DFT (r2SCAN) run on Bi2TiAlO6 (I4mm) (remark: doubtful: it includes the strain energy of another functional's geometry) finished: formation energy referenced to the P4mm phases of BiAlO3 and BiTiO3 = 6.728 meV per atom